Calculated properties

Crystal  Symmetry  System  Theory  Remark  Result
2H-AlN  -  nitrogen–nitrogen complex (N$_{i}$–N$_{i}$), charge -2, Cs symmetry, local vibrational mode: the 2nd highest of 2, an asymmetric N-N-Al stretch  RPBE at r2SCAN's lattice  -  harmonic wavenumber 1014 cm-1
(0001) face of beta-Si$_{3}$N$_{4}$ carrying 6.0 NH$_{2}$ sites and 6.0 NH sites per nm²  -  band of the N-H stretch of weakly hydrogen-bonded NH2 bonded to Hf and Si (mixed with the antisymmetric N-H stretch of hydrogen-bonded NH2 bonded to Hf and Si; the higher in wavenumber of 2 such; one mode per cell) at the reacting site after the step N-H* + HfI4 → N-HfI3* + HI, 1.5 nm² cell  rev-vdW-DF2  such values missed their lab check in r2SCAN+rVV10; the product may have lower forms  harmonic wavenumber 3384 cm-1
alpha-cristobalite SiO$_{2}$ (101) surface carrying 4.9 × 10¹⁴ single silanols/cm²  -  band of the Si-O stretch of OH bonded to Si (mixed with the bend of OH bonded to Si; motion of the slab's own bonds; the lower in wavenumber of 2 such; one mode per cell) at the reacting site before the step O-MoOCl3* + H2S → O-MoOCl2(SH)* + HCl (earlier: MoOCl4 binds at O-H and loses Cl as HCl), 1.6 nm² cell  rev-vdW-DF2  such values missed their lab check in r2SCAN+rVV10; less sure, as it couples to atoms that were held  harmonic wavenumber 850 cm-1
zinc-blende GaP  F-43m  N on P's site next to interstitial H, charge +1, C3v symmetry, local vibrational mode: the 3rd highest of 4, 2-fold degenerate  HSE06 at r2SCAN's lattice  -  harmonic wavenumber (64-site cell, one k-point) 461 cm-1
HfO$_{2}$  Pca2$_{1}$, #29  carbon–titanium complex (C$_{O}$–Ti$_{Hf}$), charge +2, at a 3-fold site of O, C1 symmetry, local vibrational mode: the only one  HSE06 at r2SCAN's lattice  its lab check passed, but had no case like this  harmonic wavenumber 997 cm-1
otherwise hydrogen-saturated 2×1 silicon (001) surface  -  band of the antisymmetric deformation of SiH3 bonded to Si (2 modes per cell) at the reacting site after the step Si2H6(g) → SiH3* + SiH3* (at the two atoms of one dimer (bare Si and bare C)), 2.4 nm² cell  r2SCAN+rVV10  the product may have lower forms  harmonic wavenumber (intensity-weighted mean) 934 cm-1; harmonic wavenumber with D in place of H 669 cm-1
4H-SiC  P6$_{3}$mc, #186  carbon–carbon complex (C$_{i}$–C$_{i}$), 4H polytype, charge +1, Cs symmetry, local vibrational mode: the 2nd highest of 4, shared by the defect's C and C  RPBE at r2SCAN's lattice  -  harmonic wavenumber 1309 cm-1
2H-WSe2  P63/mmc  Cl on Se's site next to interstitial H, 2H polytype, at the measured lattice, charge 0, Cs symmetry, local vibrational mode: the highest of 3, mainly a stretch of W-H  RPBE  -  harmonic wavenumber 2299 cm-1